Simulation summary

crystal & symmetry & system & experimental value & theory & remark & computed band gap [eV] \\
\hline
CsCuC₂ & #131 & - & - & HSE06 & - & 2.96 \\
Cu2SiS3 & Cmc21 & +2% uniaxial strain along [100] & unstrained Cu2SiS3 (phase not stated): band gap = 2.56 eV & HSE06 & - & 2.54 \\
Au₃InSb₂ & #139 & - & - & MN12-SX & - & 0.00 \\
SrCaNiGa & #160 & - & - & optB86b-vdW & - & 0.00 \\
La₂Y₂O₄TeSe & #38 & biaxial ε_∥ = -1%, (001) plane & - & LC-ωPBE & - & 7.38 \\
TlLaF₄ & #123 & - & - & TM & - & 3.68 \\
MoAu₃ & #194 & constrained to the MoIr₃ lattice & - & HSEsol+SOC & - & 0.00 \\
Ta2O5 & Cmmm & +2.4% shear strain between [100] and [010] & Ta2O5 (phase not stated): band gap = 4.0 eV (n-type) & HSE06 & - & 3.65 \\
VPd₂Au & #123 & ε = +1.5% along [100], all other strain components zero & - & HSE06 & - & 0.00 \\
VIrCo & #194 & biaxial ε_∥ = +0.75%, (0001) plane & - & HSE06 & - & 0.00 \\
In₂GaN₃ & #164 & uniaxial [0001] strain of -0.75% & - & r2SCAN & - & 0.91 \\
Sn4AsI2Br3 & C2/m & - & - & GW (G0W0@HSE06) & - & 1.03 \\
MnNiP₄ & #10 & - & - & r2SCAN+rVV10 & - & 0.00 \\
F & R-3m & at 4 GPa & - & LC-ωPBE & doubtful: the result may owe much to the strain of another method's geometry & 11.56 \\
NaLa₂C₃O₉F & #187 & - & - & HSE06 & - & 6.01 \\
Ca₂Pd & #139 & - & - & PBEsol & - & 0.00 \\
AcAg₂BSe₂S₂ & #5 & - & - & DD-PBE0 & - & 1.15 \\
KCd₂InSe₄ & #121 & biaxial ε_∥ = +3%, (001) plane & - & PBEsol & doubtful: it relaxed to a cell whose proportions differ from the given one's by over 8% & 0.53 \\
ordered Al₀.₅In₁.₅S₂Se & #8 & - & - & PBEsol & - & 1.68 \\
thortveitite-type Sc₂Ge₂O₇ & #12 & +1.5% biaxial (100) strain at constant perpendicular cell length & - & DSH+SOC & - & 7.75 \\
GaAlSTe₂ & #9 & - & - & HSE06 & - & 2.74 \\
ordered Cd₀.₂₅Zn₀.₂₅Hg₀.₅Se₀.₂₅Te₀.₇₅ & #8 & - & - & PBEsol & doubtful: the gap is so narrow that the bands may be crossed or inverted & 0.04 \\
BaSnF₆ & #166 & - & - & HSE06 & - & 7.55 \\
ZnN₆ & #14 & uniaxial [010] strain of +0.75% & - & DD-r2SCANH & - & 6.61 \\